r2SCAN run on Nb3IrPt2 (space group P4/mmm), (110) surface, 4.0 Å film finished: work function φ = 4.30 eV
r2SCAN run on Ti2WHfO8, thin film exposing the (100) face, approximately 10 Å in thickness, {100}-oriented in the parent tetragonal frame, selenium in place of the outermost oxygen finished: work function φ = 5.40 eV
r2SCAN run on Y2CaTe3 (space group P-3m1), (11-20) slab, 8.7-Å-thick slab finished: work function φ = 2.92 eV
PBEsol run on Rh3Ru (space group P63/mmc), (10-10) slab, 9.3-Å-thick slab finished: work function φ = 5.19 eV
r2SCAN run on Ru2Co2CuAl5 (space group P4/mmm), (110) surface, 6.3 Å film finished: work function φ = 4.83 eV
PBEsol run on Ti2Pd3 (space group Cmcm), (110) surface, 4.4 Å film finished: work function φ = 4.01 eV
r2SCAN run on AgMo6 (space group Fmmm), (010) slab, 11.0-Å-thick slab finished: work function φ = 4.54 eV
PBEsol run on Ni3Sb2As2 (space group P21/c), (010) surface, 12.7 Å film finished: work function φ = 4.71 eV
r2SCAN run on Fe3Co2 (space group P4/mmm), (101) surface, 11.0 Å film finished: work function φ = 3.98 eV
r2SCAN run on lacunar spinel GaTi4S8, (001) slab, 14.8-Å-thick slab finished: work function φ = 4.77 eV
HSE06 run on Mo3Nb2 (space group R-3m), (0001) slab, 9.2-Å-thick slab finished: work function φ = 3.83 eV
SOGGA run on ScMg4Se5 (space group I4/mmm), (110) slab, 10.8-Å-thick slab finished: work function φ = 3.03 eV
AM05 run on Mo2V7 (space group C2/m), (001) slab, 8.5-Å-thick slab finished: work function φ = 3.13 eV
PBEsol run on PtHfSi2 (space group Pmn21), (010) slab, 5.7-Å-thick slab finished: work function φ = 4.58 eV
r2SCAN run on GaAu2La2 (space group P4/mbm), (100) slab, 11.8-Å-thick slab finished: work function φ = 2.95 eV
SG4 run on MoWTa2C4 (space group P3m1), (11-20) slab, 7.4-Å-thick slab finished: work function φ = 4.14 eV
PBEsol run on Rb2TcCl2Br4 (space group I4/mmm), (101) surface, 5.8 Å film finished: work function φ = 5.10 eV
PBEsol run on Ni2HfCa (space group P4/mmm), (110) slab, 9.1-Å-thick slab finished: work function φ = 3.26 eV
r2SCAN run on CuZrHfSi4, thin film exposing the (001) face, ~7 Å thick, indexed on the ordered crystal's axes, outermost Cu replaced by Ag finished: work function φ = 4.31 eV
BEEF-vdW run on CuSr2O2ClI (space group I4mm), (100) slab, 5.9-Å-thick slab finished: work function φ = 4.47 eV
PBEsol run on TiNb2As (space group I-4), (100) surface, 10.2 Å film finished: work function φ = 3.92 eV
BEEF-vdW run on IrZr2P (space group P21/m), (001) slab, 14.1-Å-thick slab finished: work function φ = 2.72 eV
r2SCAN run on CuAu (space group Pm-3m), (110) slab, 8.6-Å-thick slab finished: work function φ = 4.94 eV
PBEsol run on V2Pd5 (space group C2/c), (110) surface, 8.7 Å film finished: work function φ = 4.63 eV